According to r²SCAN, Bi2ScAlO6 in P21/c has a magnitude of the Sc quadrupole coupling constant of 1.45 MHz, a highest pure quadrupole resonance frequency of scandium of 0.286 MHz, an EFG tensor eigenvalue Vzz for Al of 0.123 ×10²¹ V/m², a quadrupole asymmetry parameter for aluminum of 0.56, a magnitude of the Al quadrupole coupling constant of 0.435 MHz and a highest pure quadrupole resonance frequency of aluminum of 0.124 MHz.
According to r²SCAN, ScPtSi3 in Cmmm, #65 has a reflectivity (450 nm) of 50 %, a reflectivity (550 nm) of 47 %, a reflectivity (633 nm) of 51 % and a reflectivity (650 nm) of 51 %.